Calculated properties

* cubic Al3Fe2Si in Fd-3m, #227: PET-OMat-S (machine-learned potential) enthalpy of formation -0.4 eV per atom
* orthorhombic CaSr5Zn6 in Cmmm, #65, (100) face, 8.0 Å film: HSE electronic DOS in a window of about ±0.2 eV centered on the Fermi energy 0.714 states/eV per atom
* tetragonal Mg2STe in I-42d, #122, (110) face, 10.7 Å film: MS1 E_surf 0.5 J/m2
* rhombohedral CHf3N2Zr in R3m, #160: r²SCAN electronic DOS in a window of about ±0.2 eV centered on the Fermi energy 0.533 states/eV per atom
* trigonal Co5NiPd4 in P3m1, #156: LDA (VWN) electronic DOS in a window of about ±0.4 eV centered on the Fermi energy 1.130 states/eV per atom, spin polarisation of the electronic states near the Fermi level -63.95 %, largest local magnetic moment (spin contribution) 1.962 Bohr magnetons
* orthorhombic As2S2Ti7 in Imm2, #44, neutral Ti vacancy (3-fold site), 33-atom cell, from the pure elements: PET-OMAD-S (machine-learned potential) defect formation enthalpy ΔHf 2.4 eV
* trigonal FeMnNiPd in P3m1, #156, (11-20) face, 6.4 Å film: GGA-PBEsol (remark: doubtful) calculated energy band gap 0.0 eV
* tetragonal Co3Fe4Pd in I4/mmm, #139, (100) face, 9.6 Å film: HSE net magnetic moment μ 2.3 Bohr magnetons per atom